YOs3AlSi in P63/mmc
functional: PW91
computed band gap: 0.0 eV